First-principles data

Bi2GeS4 [R-3m] was studied in G0W0 with spin-orbit coupling, where its theoretical band gap equals 0.6 eV. The (0001) surface of Rh3AlBi2 [P6_3/mcm] was studied in r2SCAN meta-GGA, where its vacuum work function equals 4.2 eV. LiBa2Mg2Ga5N8 [P2/m] was studied in r2SCAN meta-GGA, where its total magnetic moment per atom equals 0.0 μB/atom. Within r2SCAN meta-GGA, the (103) surface of PrW2Si2C [P4/mmm] is found to have a specific surface energy of 1.9 J/m2. Sc2TaC2N [P-3m1] was studied in r2SCAN meta-GGA, where its cell volume per atom equals 12 Å³/atom. MgHg2ZnSe4 [I-42m] was studied in HSE06 hybrid DFT, where its theoretical band gap equals 1.2 eV. Within linear response in r2SCAN, Pd4Si [Cmmm] is found to have a λ of 0.18. Within r2SCAN, for the best-conducting or the mean polarisation, SrGeSi4 [P-3m1] is found to have an interband onset energy (interband ε₂ = 1, best-conducting or average polarisation) of 1.24 eV.